DFT results

crystal, symmetry, case, method, result
TiMoSe2Te2, "C2/m, no. 12", -, r2SCAN+D3(BJ), D(E) averaged from about 0.4 eV below to about 0.4 eV above EF 0.629 states/eV per atom
fcc Ir, Fm-3m, +3% biaxial strain in the (110) plane, MN12-SX, D(E) averaged from about 0.2 eV below to about 0.2 eV above EF 0.661 states/eV per atom; mean carrier speed at the Fermi energy 10.10 10⁵ m/s
Ge3Si5C8, "P3m1, no. 156", -, r2SCAN+rVV10, volume per atom 11.7 Å³ per atom
CdHg2Zn2Se5, "R3m, no. 160", "R3m ordering, 25% unlike pairs", PET-MAD-S 1.6+D3(BJ) (machine-learned potential), energy per atom referenced to the R3m-ordered phase with 0% unlike pairs -0.732 meV atom⁻¹
H4MnBi3NS6, "R3, no. 146", -, HSE06, volume per atom 20.4 Å³ per atom
PdCu2Sn4, "R-3m, no. 166", -, PBEsol, volume per atom 20.1 Å³ per atom
TaF3Cl, "Pm-3m, no. 221", -, PBEsol, D(E) averaged from about 0.2 eV below to about 0.2 eV above EF 0.351 states/eV per atom; VRH shear modulus G 48.34 GPa; E_VRH 131.7 GPa; stiffness matrix element C11 414.7 GPa; stiffness matrix element C12 31.92 GPa; stiffness matrix element C44 9.08 GPa
IrNiPd4, Amm2, -, PBEsol, volume per atom 13.9 Å³ per atom
Al3Sb2Se, "Immm, no. 71", -, SG4, volume per atom 21.6 Å³ per atom
Ba4NiAgO8, "Cmmm, no. 65", -, r2SCAN-L, net magnetization 0.05 Bohr magnetons per atom
SiGe, "I-4, no. 82", -, MS2, harmonic mean of the directional hole effective masses 0.192 m0
Ti4B3C, Pm-3m, -, r²SCAN, reflectance at 589 nm 45.77 %; n(589 nm) 2.034; extinction coefficient k at 589 nm 2.408; n(193 nm) 1.988; extinction coefficient k at 193 nm 2.444
Ti2TaNbCo12, "P4/mmm, no. 123", -, SevenNet-0 (machine-learned potential), stiffness matrix element C44 92.49 GPa; polycrystalline Poisson's ratio ν (Hill average) 0.367; longitudinal sound velocity vl (polycrystalline) 5.369 km/s; polycrystalline shear wave velocity 2.460 km/s; Debye characteristic temperature from elastic data 362.1 K
Pd, Fm-3m, +1.5% biaxial strain in the (111) plane, LAK, D(E) averaged from about 0.2 eV below to about 0.2 eV above EF 2.318 states/eV per atom; mean carrier speed at the Fermi energy 2.595 10⁵ m/s; strain energy 3.953 meV atom⁻¹; half-trace of the in-plane stress tensor (compression negative) 2.425 GPa
In4PAsSb2, Aem2, at 1.5 GPa, HSE06, calculated min. direct gap 0.488 eV
Y5CSe4, "I4/m, no. 87", -, r²SCAN, "volumetric mass density 5.674 g/cc; average nearest-neighbor distance 2.659 Å; a-axis lattice constant 8.949 Å; c 5.645 Å; ⟨dNN⟩ (Y site, 6-fold coordination) 2.842 Å"